| crystal | case | theory | remark | W 4f7/2 binding energy (referenced to the Fermi level, calibrated to one measured line) [eV] | W 4f7/2 core-level shift with respect to the substrate line [eV] | initial-state contribution to the W 4f7/2 core-level shift relative to the substrate peak [eV] | W 4f7/2 core-level shift from the substrate line (final-state part only) [eV] |
|---|---|---|---|---|---|---|---|
| pristine W(110) | surface W atom (bonded to 10 W, and to Cl of the adsorbate; level with the adsorbate-free surface's top heavy atom; one of 3 alike) beside the adsorbed product of the step SiCl4 → SiCl3* + Cl*, 0.88 nm⁻² coverage | r2SCAN ΔSCF on r2SCAN+rVV10 geometries | its lab check passed, but had no case like this; the product may have lower forms | 31.25 | -0.14 | 0.05 | -0.19 |